{"formula": "PtNi(10-10)", "sg": "R-3m", "case": "film 5.5 angstroms in thickness", "xc": "PBE", "density of states within about 0.2 eV of the Fermi level [states/eV per atom]": 1.607, "spin polarisation near the Fermi level [%]": -61.23, "largest spin moment on one atom [μB]": 0.913}
{"formula": "CuPt-ordered Ga0.5Al0.5As", "case": "tellurium incorporated on the arsenic sublattice (TeAs) (next to 3 Al and 1 Ga), 1-in-14 replacement", "xc": "WC", "calculated widest gap near the Fermi level [eV]": 0.914, "calculated gap between filled and empty levels [eV]": 0.000}
{"formula": "ordered SnGe2PbSe0.5S3.5", "sg": "Cm", "xc": "rVV10", "energy of formation [eV/atom]": -0.51}
{"formula": "Cu5Ni", "sg": "Cmmm", "xc": "PBEsol", "lattice constant a [Å]": 3.561, "lattice constant b [Å]": 10.57, "lattice constant c [Å]": 3.532, "density [g/cm³]": 9.404, "mean distance to the nearest neighbour [Å]": 2.486, "shortest distance between two atoms [Å]": 2.485}